Simulation summary

- SmBi<sub>2</sub>O<sub>4</sub>Br in P4/mmm: r²SCAN hole mass (in the ab plane) 1.1 m_e, hole mass (along c) 1.0 m_e
- rhombohedral β-copper(I) thiocyanate: r²SCAN hole mass (in the ab plane) 0.86 m_e, hole mass (along c) 0.88 m_e
- Sr<sub>2</sub>Cu(PO<sub>4</sub>)<sub>2</sub> in C2/m: r²SCAN hole mass (at 5° from a) 5.2 m_e, hole mass (along b) 11 m_e, hole mass (at 5° from the normal to the ab plane) 30 m_e
- α-hafnium oxide phosphate: r²SCAN hole mass (along b) 1.8 m_e, hole mass (at 6° from a) 9.8 m_e, hole mass (at 6° from the normal to the ab plane) 18 m_e
- Tl<sub>2</sub>TiBr<sub>2</sub>F<sub>4</sub> in I4/mmm: r²SCAN hole mass (in the ab plane) 0.50 m_e, hole mass (along c) 7.9 m_e
- CsAgV2Cl8 in P-3: r²SCAN+U+rVV10 hole mass (in the ab plane) 6.5 m_e, hole mass (along c) 6.9 m_e
- CuAu<sub>2</sub>F<sub>12</sub> in C2/c: r²SCAN hole mass (at 20° from the normal to the ab plane) 15 m_e, hole mass (along b) 37 m_e
- CsBaMnS<sub>4</sub> in P2<sub>1</sub>/m: r²SCAN+rVV10 hole mass (at 7° from a) 1.1 m_e, hole mass (along b) 1.8 m_e, hole mass (at 7° from the normal to the ab plane) 3.8 m_e
- GdSb<sub>3</sub>O<sub>9</sub> in P2<sub>1</sub>/m: r²SCAN hole mass (along b) 6.3 m_e
- NBrCl in P-1: r²SCAN+rVV10 hole mass (at 24° from [10−1]) 0.89 m_e, hole mass (at 7° from [101]) 2.2 m_e, hole mass (at 3° from the normal to the ac plane) 11 m_e
- Rb<sub>2</sub>LiPbF<sub>6</sub> in R-3m: r²SCAN hole mass (in the ab plane) 23 m_e
- Mg<sub>3</sub>Ni<sub>3</sub>MnO<sub>8</sub> in R-3m: r²SCAN+U hole mass (in the ab plane) 4.6 m_e, hole mass (along c) 1.6 m_e
- SrGa<sub>2</sub>B<sub>2</sub>O<sub>7</sub> in Cmcm: r²SCAN hole mass (along c) 4.0 m_e, hole mass (along b) 5.3 m_e, hole mass (along a) 6.0 m_e
- ordered K<sub>0.5</sub>Na<sub>0.5</sub>AlBr<sub>4</sub> in R-3: r²SCAN+rVV10 hole mass (in the ab plane) 11 m_e, hole mass (along c) 6.3 m_e
- CoGeSe in P2<sub>1</sub>: r²SCAN hole mass (at 14° from the normal to the bc plane) 0.81 m_e, hole mass (along b) 1.2 m_e, hole mass (at 14° from c) 2.0 m_e
- Ba<sub>3</sub>ScBi<sub>3</sub> in Cmce: r²SCAN+rVV10 hole mass (along c) 0.45 m_e, hole mass (along b) 1.1 m_e, hole mass (along a) 3.2 m_e
- C6H4Cl2MnN2 in P21/c: r²SCAN+rVV10 hole mass (along a) 5.2 m_e
- Sb<sub>3</sub>O<sub>4</sub>F in P2<sub>1</sub>/c: r²SCAN hole mass (along b) 1.3 m_e, hole mass (at 12° from the normal to the bc plane) 1.4 m_e, hole mass (at 12° from c) 6.2 m_e
- LiBi<sub>3</sub>O<sub>4</sub>At<sub>2</sub> in Amm2: r²SCAN hole mass (along b) 0.42 m_e, hole mass (along a) 0.50 m_e
- BaPtPuO<sub>6</sub> in P-31c: r²SCAN hole mass (in the ab plane) 7.4 m_e, hole mass (along c) 14 m_e
- Cs2RbSn2Br7 in I4/mmm: r²SCAN+rVV10 hole mass (in the ab plane) 0.11 m_e
- Rb6US6 in R-3: r²SCAN+rVV10 hole mass (in the ab plane) 3.4 m_e, hole mass (along c) 5.2 m_e
- C4H3CuI2N2 in P21/c: r²SCAN+rVV10 hole mass (normal to the bc plane) 2.7 m_e, hole mass (along b) 5.2 m_e, hole mass (along c) 15 m_e
- LiCrSi2O6 in C2/c: r²SCAN+U hole mass (along b) 9.3 m_e, hole mass (along a) 9.6 m_e